First-principles data

Task: estimate the r2SCAN+rVV10 result for zirconium titanium nitride (ZrTi₆N₇) [R-3m, No. 166] (at p = 20 GPa).
Answer: density of states N(E) averaged over approximately EF ± 0.4 eV 0.369 states/eV per atom

Q: What does DFT-LDA give for Ge1 Ni8 Si7 [Cm, No. 8] ((001) biaxial strain, ε∥ = -1.5%, ε⊥ = 0)?
A: The density of states N(E) averaged over approximately EF ± 0.4 eV is 0.269 states/eV per atom.

Q: What does r2SCAN meta-GGA give for hafnium tungsten nitride (HfW₂N₃) [P2/m, No. 10] (at p = 2.5 GPa)?
A: The density of states N(E) averaged over approximately EF ± 0.4 eV is 0.512 states/eV per atom.

Task: estimate the WC result for HfRuTi2O8 [C2/m] (on the lattice of HfZrTi2O8).
Answer: density of states N(E) averaged over approximately EF ± 0.4 eV 0.294 states/eV per atom, spin polarisation near the Fermi level -68.18 % and largest on-site spin moment 1.342 μB

Q: What does r2SCAN meta-GGA give for C2 Ge4 Si5 Sn1 [Cm, No. 8]?
A: The density of states N(E) averaged over approximately EF ± 0.4 eV is 0.045 states/eV per atom.

Q: What does DFT (PBEsol) give for Cu2SnS3 [Cm] (-1% uniaxial strain along [100])?
A: The density of states N(E) averaged over approximately EF ± 0.4 eV is 0.353 states/eV per atom, the energy relative to the unstrained structure is 0.356 meV atom⁻¹ and the uniaxial stress (tension positive) is -0.565 GPa.

Q: What does DFT (PBE) give for Si6CSn5 [Cm] (+1.2% uniaxial strain along [100])?
A: The density of states N(E) averaged over approximately EF ± 0.4 eV is 0.389 states/eV per atom, the energy relative to the unstrained structure is 0.344 meV atom⁻¹ and the uniaxial stress (tension positive) is 0.511 GPa.

Task: estimate the DFT (PBE) result for the Ta-Ru-Rh-Co compound Ta₃Ru₂Rh₂Co₅ [Pmm2, No. 25] (+3% biaxial strain parallel to (001)).
Answer: density of states N(E) averaged over approximately EF ± 0.4 eV 1.095 states/eV per atom, energy relative to the unstrained structure 22.75 meV atom⁻¹ and average of the two in-plane principal stresses (tension taken as positive) 8.699 GPa

Task: estimate the DFT-LDA result for hafnium titanium niobium silicide (HfTi₂NbSi₈) [Amm2, No. 38].
Answer: density of states N(E) averaged over approximately EF ± 0.4 eV 0.342 states/eV per atom

Q: What does DFT (PBE) give for manganese zinc titanium oxide (MnZnTiO₄) [Imma, No. 74] (uniaxially strained by +0.75% along [001])?
A: The density of states N(E) averaged over approximately EF ± 0.4 eV is 0.313 states/eV per atom, the spin polarisation near the Fermi level is 47.30 %, the largest on-site spin moment is 3.833 μB, the energy relative to the unstrained structure is 0.188 meV atom⁻¹ and the uniaxial stress (tension positive) is 0.878 GPa.

Q: What does DFT (PBE) give for titanium vanadium oxide (TiVO₄) [P2₁/c, No. 14]?
A: The density of states N(E) averaged over approximately EF ± 0.4 eV is 0.413 states/eV per atom, the spin polarisation near the Fermi level is 88.41 % and the largest on-site spin moment is 0.910 μB.

Task: estimate the PBE+D3(BJ) result for Al2 N1 P1 [Amm2, No. 38].
Answer: density of states N(E) averaged over approximately EF ± 0.4 eV 0.048 states/eV per atom

Task: estimate the PBE+D3(BJ) result for Hf3 Nb2 Se8 Te2 [P3m1, No. 156].
Answer: density of states N(E) averaged over approximately EF ± 0.4 eV 0.411 states/eV per atom

Q: What does DFT (PBE) give for C13 Si3 [P3m1, No. 156]?
A: The density of states N(E) averaged over approximately EF ± 0.4 eV is 0.077 states/eV per atom.

Q: What does DFT (PBE) give for Ge1 Ni4 Si1 [Pmn2₁, No. 31] (uniaxially strained by -1% along [010])?
A: The density of states N(E) averaged over approximately EF ± 0.4 eV is 0.448 states/eV per atom.

Q: What does LAK give for hafnium zirconium nitride (Hf₃ZrN₄) [C2/c, No. 15]?
A: The density of states N(E) averaged over approximately EF ± 0.4 eV is 0.271 states/eV per atom.

Q: What does DFT (PBE) give for Ge1 Pb1 Sn2 [Pm, No. 6]?
A: The density of states N(E) averaged over approximately EF ± 0.4 eV is 0.209 states/eV per atom.

Q: What does GFN1-xTB (tight binding) give for C2 Ge1 Si11 [R3m, No. 160] (-2.4% biaxial strain parallel to (0001))?
A: The density of states N(E) averaged over approximately EF ± 0.4 eV is 0.163 states/eV per atom.

Task: estimate the DFT-LDA result for Mo1 S1 Te1 [P3m1, No. 156] (+1% biaxial strain parallel to (0001)).
Answer: density of states N(E) averaged over approximately EF ± 0.4 eV 0.126 states/eV per atom

Task: estimate the r2SCAN meta-GGA result for C1 Hf1 N1 Nb1 [C2, No. 5].
Answer: density of states N(E) averaged over approximately EF ± 0.4 eV 0.309 states/eV per atom and total-energy difference E − E(ordered R3m) -2.683 meV atom⁻¹

Q: What does DFT (PBEsol) give for the Fe-Co-Pt-Ni compound Fe₅Co₆Pt₂Ni [P4mm, No. 99]?
A: The density of states N(E) averaged over approximately EF ± 0.4 eV is 0.884 states/eV per atom, the spin polarisation near the Fermi level is -49.70 % and the largest on-site spin moment is 2.729 μB.

Q: What does r2SCAN meta-GGA give for barium mercury iron arsenide (BaHgFeAs₂) [F222, No. 22] (remark: doubtful)?
A: The density of states N(E) averaged over approximately EF ± 0.4 eV is 0.475 states/eV per atom.

Task: estimate the DFT-LDA result for Sn2S2SeTe [P3m1].
Answer: density of states N(E) averaged over approximately EF ± 0.4 eV 0.532 states/eV per atom

Task: estimate the r2SCAN+D3(BJ) result for covellite copper monosulfide [P6₃/mmc, No. 194].
Answer: density of states N(E) averaged over approximately EF ± 0.4 eV 0.290 states/eV per atom